DFT results

[r²SCAN+rVV10] tetragonal SnBrF [P4/nmm]: calculated density = 5.66 g/cc, energy above the convex hull of competing phases = 37 meV atom⁻¹, E_coh per atom = 3.56 eV per atom
[r²SCAN] GaSiSe [R-3m]: effective mass of electrons = 0.33 m_0
[r²SCAN] Na3BP2 [C2/m]: ε_elec from r2SCAN = 4.84
[PBEsol, with HSE06's band energies] trigonal LiRhSeS [P3m1], carriers: holes: acoustic-phonon share of the inverse hole mobility 1/μ_h (nearest 5%) = 0.0 %, density of states effective mass m*_d of holes from HSE06 bands = 2.45 m_0
[PBEsol] tetragonal LiGa2VN4 [I-42m]: computed band-gap energy = 1.42 eV
[r²SCAN] cubic KNa2As [Fm-3m]: computed band-gap energy = 1.21 eV
[r²SCAN] tetragonal LiPd5P [P4/mmm]: total magnetic moment per atom = 0.00 μ_B/atom
[r²SCAN+rVV10] orthorhombic NaBP2O7 [Cmce]: calculated density = 2.23 g/cc, E_coh per atom = 5.57 eV per atom
[PBEsol] tetragonal BaZnIn3 [I4mm]: superconducting coherence length in the clean limit = 3939 nm, electron–phonon coupling constant times mean square phonon energy = 53 meV², clean-limit London penetration depth = 45 nm, electron-phonon-coupling-weighted log-average phonon energy = 9.3 meV
[r²SCAN+rVV10] hexagonal ZrCuBi [P6_3/mmc]: E_form = -0.07 eV per atom
[r²SCAN+rVV10] rhombohedral RbSbB6O12 [R-3]: low-frequency dielectric constant = 4.5
[r²SCAN+D4] trigonal yttrium dioxymonocyanamide [P-3m1]: mean atomic volume = 13.8 Å3/atom